Simulation summary

* CoRaO6At (P312, #149): SCAN+rVV10 calculated minimum direct energy gap 1.452 eV
* CuPt (Pmc21, #26): MEAM (force field) atomic volume 13.6 Å^3/atom
* CaY2Se4 (P2/m), As substituting for Se (4-fold site), 1 in 16: DFT-LDA total spin magnetic moment of the cell 0.953 μ_B, maximum site-projected spin moment 0.253 μ_B
* Al6CuPt (Pmmm, #47): GGA-PBEsol (remark: doubtful) electronic density of states near the Fermi level (within about 0.4 eV) 0.369 states/eV per atom